[rev-vdW-DF2] SiH4 adsorbed on Mo(321) already carrying 3.0 (CH3)3CN adsorbates per square nanometre, surface cell area 1.67 nm² (remark: the layer rearranges into a higher form than its reference, and a lower one may exist; an adsorbed state may be short-lived; it may split as it lands; the layer has a lower arrangement that the search missed; the search may have missed a lower arrangement of the layer): shortest adsorbate-to-substrate Si–Mo bond distance = 2.48 Å, shortest adsorbate-to-substrate H–Mo bond distance = 1.81 Å, d_max(Si-H) within the adsorbate = 1.83 Å